[r²SCAN on HSE06 geometries] wurtzite GaN in P63mc, As on N's site next to a vacancy of Ga, charge -2, spin 1/2, about Cs symmetry, nucleus: Ga with 4 N at 1.87 to 2.00 Å, 3.93 Å from the atom with the most spin, mean of 2 alike (remark: the isotropic part lacks core polarization; in a test radical the isotropic part was over 25% off the all-electron value): isotropic hyperfine parameter a(⁶⁹Ga) = -19.6 MHz, axial hyperfine coupling constant b of ⁶⁹Ga (with A∥ = a + 2b) = 1.27 MHz
[r²SCAN on HSE06 geometries] β-Ga2O3 in C2/m, interstitial N, charge +2, spin 1/2, about C1 symmetry, nucleus: Ga with 6 O at 1.90 to 2.05 Å, 2.77 Å from the atom with the most spin (remark: the isotropic part lacks core polarization; in a test radical the isotropic part was over 25% off the all-electron value): isotropic hyperfine parameter a(⁶⁹Ga) = 148 MHz, axial hyperfine coupling constant b of ⁶⁹Ga (with A∥ = a + 2b) = 7.72 MHz